Computed values

crystal, theory, remark, acceptor level [eV]
GeO2 doped to 10^16 cm⁻³ with gallium and grown at 1300 °C in 10^0 bar of hydrogen with the anion chemical potential a fraction 1 of the way from the anion-poor to the anion-rich limit, VASP (PBEsol with hybrid band edges), "hydrogen from H2 or its compound with the anion, whichever gives it the lower chemical potential", 0.178